DFT results

When an atomically thin sheet of ordered GaSe0.5S0.5 is calculated with PBE, the directional harmonic mean hole mass ⟨1/mh*⟩⁻¹ is 2.968 m₀.
We ran PBE+D3(BJ) on an atomically thin sheet of β-TeO2 (2 layers) and found that its directional harmonic mean hole mass ⟨1/mh*⟩⁻¹ is 0.564 m₀.
We ran PBE on ordered LuAl0.5Ga0.5O3 in R3 and found that its directional harmonic mean hole mass ⟨1/mh*⟩⁻¹ is 2.471 m₀, its GH is 76.92 GPa, its Young's modulus (Voigt–Reuss–Hill average) is 195.7 GPa, its highest Gamma-point phonon wavenumber of the calculated cell is 659.9 cm-1, its ΔH_mix relative to LuAlO3 (R3c) and LuGaO3 (R3c) is 9.273 meV atom⁻¹ and its Poisson's ratio (Voigt–Reuss–Hill average) is 0.272.
When an atomically thin sheet of MoO2Br2 in Cc (2 layers) is calculated with rev-vdW-DF2 (remark: doubtful), the directional harmonic mean hole mass ⟨1/mh*⟩⁻¹ is 1.176 m₀.
We ran rev-vdW-DF2 on ScGeBiTe4 in R3m and found that its directional harmonic mean hole mass ⟨1/mh*⟩⁻¹ is 0.244 m₀.
When a sheet of alpha-ZrNI in Pmmn (2 layers) is calculated with r2SCAN+rVV10, the directional harmonic mean hole mass ⟨1/mh*⟩⁻¹ is 0.315 m₀.
We ran PBE+D3(BJ) on an atomically thin sheet of Bi2Sb4Se6Te3 in C2/m (2 layers) and found that its directional harmonic mean hole mass ⟨1/mh*⟩⁻¹ is 0.341 m₀.
When ordered MoS1.5Se0.5 in P21/m is calculated with r2SCAN+rVV10, the directional harmonic mean hole mass ⟨1/mh*⟩⁻¹ is 0.793 m₀.
We ran PW91 on LaY2ScO6 in R3 and found that its directional harmonic mean hole mass ⟨1/mh*⟩⁻¹ is 2.005 m₀.
We ran r2SCAN on MgSiO3 in R3c and found that its directional harmonic mean hole mass ⟨1/mh*⟩⁻¹ is 1.786 m₀.
We ran vdW-DF2 on W2MoS3Se3 in Cm and found that its directional harmonic mean hole mass ⟨1/mh*⟩⁻¹ is 0.818 m₀.
We ran LDA on In6Ga6TeS2Se9 in P31m and found that its directional harmonic mean hole mass ⟨1/mh*⟩⁻¹ is 0.122 m₀.
We ran MS2 on BiSeI in Pnma and found that its directional harmonic mean hole mass ⟨1/mh*⟩⁻¹ is 0.899 m₀.
We ran PBE+D3(BJ) on ZnI2O6 in P3 (remark: doubtful) and found that its directional harmonic mean hole mass ⟨1/mh*⟩⁻¹ is 1.899 m₀.
We ran r2SCAN+D3(BJ) on ZrCl4 in P2/c (remark: doubtful) and found that its directional harmonic mean hole mass ⟨1/mh*⟩⁻¹ is 1.811 m₀.
We ran MS2 on YAl3F12 in Im-3m (remark: doubtful) and found that its directional harmonic mean hole mass ⟨1/mh*⟩⁻¹ is 4.737 m₀.
We ran vdW-DF-cx on TaNb3N4O4 in Cm (remark: doubtful) and found that its directional harmonic mean hole mass ⟨1/mh*⟩⁻¹ is 1.242 m₀.
We ran PBE+D3 on a sheet of InOCl in Pmmn (1 layer) (remark: doubtful) and found that its directional harmonic mean hole mass ⟨1/mh*⟩⁻¹ is 1.318 m₀.
We ran PBEsol on Cu2InAlO4 in P-3m1 (remark: doubtful) and found that its directional harmonic mean hole mass ⟨1/mh*⟩⁻¹ is 3.211 m₀.
When ordered InSe0.5S0.5 in P-3m1 is calculated with PBE+D3(BJ), the directional harmonic mean hole mass ⟨1/mh*⟩⁻¹ is 0.174 m₀.
When ordered Ba3Sn0.5Si0.5O5 in I-42m is calculated with r2SCAN (remark: doubtful), the directional harmonic mean hole mass ⟨1/mh*⟩⁻¹ is 1.271 m₀.
We ran PBEsol on Ba4Cl5F3 in Pm (remark: doubtful) and found that its directional harmonic mean hole mass ⟨1/mh*⟩⁻¹ is 2.507 m₀.
When Cd3SSeTe in Imm2 is calculated with PBE+D3, the directional harmonic mean hole mass ⟨1/mh*⟩⁻¹ is 0.180 m₀.
We ran rev-vdW-DF2 on an atomically thin sheet of germanane (GeH) in P-3m1 (2 layers) and found that its directional harmonic mean hole mass ⟨1/mh*⟩⁻¹ is 0.094 m₀.
We ran LDA on an atomically thin sheet of beta-ZrNCl (1 layer) and found that its directional harmonic mean hole mass ⟨1/mh*⟩⁻¹ is 3.547 m₀.
We ran PBEsol on ScAlO3 in R3c and found that its directional harmonic mean hole mass ⟨1/mh*⟩⁻¹ is 1.074 m₀.
We ran r2SCAN+rVV10 on NaLiTaNbO6 in R3 (remark: doubtful) and found that its directional harmonic mean hole mass ⟨1/mh*⟩⁻¹ is 2.320 m₀.
We ran vdW-DF on Rb2LiInCl6 in R-3m and found that its directional harmonic mean hole mass ⟨1/mh*⟩⁻¹ is 1.804 m₀.
We ran LAK on MgCd4HgS6 in Cm and found that its directional harmonic mean hole mass ⟨1/mh*⟩⁻¹ is 0.511 m₀.
We ran PBE on ordered ZnSe0.4Te0.6 in R3m and found that its directional harmonic mean hole mass ⟨1/mh*⟩⁻¹ is 0.214 m₀.
When SnPtS2Se2 in Pm is calculated with r2SCAN, the directional harmonic mean hole mass ⟨1/mh*⟩⁻¹ is 0.549 m₀.
We ran GLLB-SC on ordered SnGeTe2.25S0.75 in P1 and found that its directional harmonic mean hole mass ⟨1/mh*⟩⁻¹ is 0.735 m₀.